{"compound": "zircon-type HfSiO4", "system": "complex formed by F incorporated on the O sublattice and Y incorporated on the Hf sublattice, charge +1, spin 1/2, about Cs symmetry, nucleus: Si with 4 O at 1.60 to 1.69 Å, 1.69 Å from the atom with the most spin", "method": "hybrid DFT (HSE06)", "remark": "the isotropic part lacks core polarization", "A_iso(²⁹Si) [MHz]": 27.8, "anisotropic ²⁹Si hyperfine constant b (A∥ = a + 2b) [MHz]": 1.04}
{"compound": "hexagonal MoC", "space_group": "P-6m2, no. 187", "system": "Fe incorporated on the C sublattice", "method": "RPBE on r2SCAN geometries", "remark": "not checked against measurements", "defect formation energy of dissolved Fe, carbon chemical potential from diamond, Fe from its bulk [eV]": 4.42}
{"compound": "amorphous InGaZnO_x (In/Ga/Zn molar ratio 2/1/2)", "system": "O atom (bonded to 2 In and 2 Zn at 1.99 to 2.19 Å), defect-free, melt-quenched sample 6", "method": "HSE06 on r2SCAN geometries", "remark": "such values missed their lab check; a learned potential made the glass", "¹⁷O quadrupole coupling constant (C_Q) [MHz]": 1.72}
{"compound": "4H-SiC", "space_group": "P63mc", "system": "Si on C's site next to interstitial F, 4H polytype, charge 0, spin 1/2, on the hexagonal site of C, about Cs symmetry, nucleus: C with 4 Si at 1.85 to 1.91 Å, 3.19 Å from the atom with the most spin, mean of 2 alike", "method": "r2SCAN on HSE06 geometries", "remark": "this charge is never the stable one", "∫(ρ↑ − ρ↓) dV over the atom's Voronoi cell [electrons]": 0.041}
{"compound": "AlN", "system": "complex formed by Hf incorporated on the Al sublattice and O incorporated on the N sublattice, charge 0, Cs symmetry, atom: the defect's O, with 3 Al and 1 Hf as neighbours", "method": "HSE06 at r2SCAN's lattice", "highest single-atom vibrational wavenumber with all other atoms frozen [cm-1]": 691}
{"compound": "amorphous InGaZnO_x (In/Ga/Zn molar ratio 10/1/1)", "system": "In atom (neighbours O at 2.10, 2.15, 2.19, 2.29, 2.31 and 2.37 Å; nearest metal In at 3.32 Å), defect-free, melt-quenched sample 6", "method": "LAK ΔSCF on r2SCAN geometries", "remark": "not checked against measurements; a learned potential made the glass", "In 3d core-level binding energy shift relative to the In average in the defect-free film [eV]": 0.14}
{"compound": "amorphous In-Ga oxide (In:Ga = 3:1)", "system": "In atom (bonded to 6 O at 2.11 to 2.30 Å), defect-free, quenched sample 8", "method": "DFT (r2SCAN)", "remark": "such values missed their lab check, which had only other elements; a learned potential made the glass", "C_Q(¹¹⁵In) [MHz]": -131, "asymmetry parameter η of the electric field gradient tensor": 0.56}
{"compound": "*CH3CH2I → *C2H5 + *I on N(CH3)2*-precovered Mo(110), 4.5 N(CH3)2* nm⁻²", "system": "cell cross-section 1.12 nm^2", "method": "RPBE//rev-vdW-DF2", "remark": "the program warned about an electronic state; the layer rearranges into a higher form than its reference, and a lower one may exist; the barrier may be too low, as DFT didn't follow the whole path; the reactant is unbound in this method, so this means little", "energy barrier for the surface reaction from the adsorbed initial state [eV]": 0.07}